{"compound": "cubic MgZrIrGa", "space_group": "F-43m, No. 216", "method": "r2SCAN", "density [g/cm3]": 9.558, "mean distance to the closest neighbouring atom [angstrom]": 2.772, "length of lattice vector a [angstrom]": 6.401, "avg. NN distance at the Ga site (8 neighbors) [angstrom]": 2.772}
{"compound": "tetragonal SiSe2", "space_group": "I-42d, No. 122", "method": "DSH", "computed minimum direct energy gap [eV]": 3.710}
{"compound": "monoclinic K2SrCd2S4", "space_group": "C2/m, No. 12", "system": "in the unit cell of K2SrZn2S4", "method": "SCAN0", "computed minimum direct energy gap [eV]": 3.756}
{"compound": "Ni9Fe2Sn", "space_group": "Immm", "method": "PBEsol", "bulk elastic modulus [GPa]": 208}
{"compound": "rhombohedral Mg2HgZn2S5", "space_group": "R3m, No. 160", "system": "in the unit cell of Mg2HgZn2Se5", "method": "rMGGAC", "computed E_gap [eV]": 1.8}
{"compound": "orthorhombic MgSc3O", "space_group": "Pmmm, No. 47", "method": "r2SCAN", "formation energy from the elements [eV/atom]": -1.3}
{"compound": "Cu2Ge4SbAs5", "space_group": "Cm", "method": "PBEsol", "longitudinal sound speed in the polycrystalline material [km/s]": 4.449, "transverse sound velocity vt of the polycrystalline aggregate [km/s]": 2.375, "ΘD (elastic) [K]": 278.6}
{"compound": "rhombohedral Pb2Hg2Zn3Te7", "space_group": "R3m, No. 160", "method": "LDA", "remark": "doubtful: it includes the strain energy of another functional's geometry", "formation energy from the elements [eV/atom]": -0.1}